{"compound": "amorphous indium gallium oxide with an atomic In:Ga ratio of 1:2", "system": "Ga atom (with a share of the trapped electrons; neighbours O at 1.87, 1.89, 1.96 and 1.98 Å; nearest metal In at 2.71 Å; 1.7 Å from the defect) at an O vacancy (charge 0; the missing O was bonded to 1 In and 2 Ga; nearest metals Ga at 1.7 Å, In at 1.8 Å, Ga at 2.4 Å, Ga at 3.4 Å and Ga at 3.4 Å)", "method": "r2SCAN meta-GGA", "remark": "a learned potential made the glass; it may ionize in a larger cell", "gain ΔN_s in sphere-integrated s-state occupation, referenced to the same atom in the defect-free system": 0.05}